Computed values

Fe(CO)3(OH2) + CO dissociation channel of the isolated Fe(CO)4(OH2) molecule; PBE0-D3(BJ)//ωB97X-D3(BJ) (remark: not checked against measurements; the double hybrid and the other functionals disagree); BDE at 0 K 0.97 eV
gas-phase dissociation GeEtCl3 → GeEtCl2 + Cl; ωB97M-V//ωB97X-D3(BJ) (remark: not checked against measurements); BDE at 0 K 4.01 eV
gas-phase dissociation CoCp → Co + Cp; ωB97M-V//ωB97X-D3(BJ) (remark: not checked against measurements; unsure, as CCSD(T) disagrees); BDE at 0 K 3.07 eV
H atom loss from gaseous NH3 to form NH2; B2GP-PLYP-D3(BJ)//ωB97X-D3(BJ) (remark: not checked against measurements); BDE at 0 K 4.45 eV
gas-phase dissociation SH(OiPr) → S(OiPr) + H; PBE0-D3(BJ)//ωB97X-D3(BJ) (remark: not checked against measurements); BDE at 0 K 3.10 eV
gas-phase dissociation SeCl(OMe) → Se(OMe) + Cl; CCSD(T)//ωB97X-D3(BJ) (remark: not checked against measurements); BDE at 0 K 2.62 eV
the gas-phase dissociation Ir(NH3) → Ir + NH3; B2GP-PLYP-D3(BJ)//ωB97X-D3(BJ) (remark: not checked against measurements; spin-contaminated); BDE at 0 K 0.99 eV
gas-phase dissociation AlMe3(NHMe2) → AlMe2(NHMe2) + CH3; ωB97M-V//ωB97X-D3(BJ) (remark: not checked against measurements); BDE at 0 K 3.83 eV
the gas-phase dissociation GaCl(NEt2) → Ga(NEt2) + Cl; ωB97M-V//ωB97X-D3(BJ) (remark: not checked against measurements); BDE at 0 K 2.44 eV
H atom loss from gaseous HNiPr2 to form NiPr2, parent molecule: diisopropylamine; r²SCAN-D4//ωB97X-D3(BJ) (remark: not checked against measurements); BDE at 0 K 3.72 eV
gas-phase dissociation ZrCpMe → ZrCp + CH3; B2GP-PLYP-D3(BJ)//ωB97X-D3(BJ) (remark: not checked against measurements; a ground state's spin is unsure); BDE at 0 K 3.16 eV
gas-phase dissociation GaMe2(O2CH) → GaMe(O2CH) + CH3; ωB97M-V//ωB97X-D3(BJ) (remark: not checked against measurements); BDE at 0 K 3.34 eV
the gas-phase dissociation FSO3H → SO2(OH) + F, parent molecule: fluorosulfonic acid; CCSD(T)//ωB97X-D3(BJ) (remark: not checked against measurements); BDE at 0 K 4.57 eV
Cl atom loss from gaseous ZrCl(OH) to form Zr(OH); B2GP-PLYP-D3(BJ)//ωB97X-D3(BJ) (remark: not checked against measurements; a ground state's spin is unsure; spin-contaminated); BDE at 0 K 5.24 eV
GeCl(NH2) + NH2 dissociation channel of the isolated GeCl(NH2)2 molecule; B2GP-PLYP-D3(BJ)//ωB97X-D3(BJ) (remark: not checked against measurements); BDE at 0 K 1.42 eV
gas-phase dissociation V(OiPr) → V + OiPr; PBE0-D3(BJ)//ωB97X-D3(BJ) (remark: not checked against measurements; a ground state's spin is unsure); BDE at 0 K 4.20 eV